Simulation summary

We ran DFT-r2SCAN on He trapped at a vacancy in Ir [Fm-3m] (He next to 12 Ir) (remark: not checked against measurements) and found that its binding energy of interstitial He to the vacancy (positive if they attract, without zero-point energy) is 5.09 eV and its binding energy of interstitial He to the vacancy (positive if they attract, with zero-point energy) is 5.10 eV.
When He at a vacancy trap site in metallic rhodium [Fm-3m] (He coordinated by 12 Rh) is calculated with PBEsol on rescaled r²SCAN geometries (remark: not checked against measurements), the binding energy of interstitial He to the vacancy (positive if they attract, without zero-point energy) is 3.62 eV and the binding energy of interstitial He to the vacancy (positive if they attract, with zero-point energy from r2SCAN) is 3.64 eV.
We ran DFT-r2SCAN on He bound to the N vacancy in titanium mononitride [Fm-3m] (3 Ti and 3 N around the helium atom) (remark: not checked against measurements) and found that its binding energy of interstitial He to the vacancy (positive if they attract, without zero-point energy) is 1.56 eV and its binding energy of interstitial He to the vacancy (positive if they attract, with zero-point energy) is 1.61 eV.
We ran RPBE on rescaled r²SCAN geometries on He trapped at a vacancy of Al in CuAl2 [I4/mcm] (He next to 9 Al and 4 Cu) (remark: not checked against measurements) and found that its binding energy of interstitial He to the vacancy (positive if they attract, without zero-point energy) is 1.30 eV and its binding energy of interstitial He to the vacancy (positive if they attract, with zero-point energy from r2SCAN) is 1.30 eV.
We ran RPBE on rescaled r²SCAN geometries on He bound to the Si vacancy in titanium disilicide [Fddd] (He coordinated by 1 Ti) (remark: not checked against measurements) and found that its binding energy of interstitial He to the vacancy (positive if they attract, without zero-point energy) is 2.59 eV and its binding energy of interstitial He to the vacancy (positive if they attract, with zero-point energy from r2SCAN) is 2.61 eV.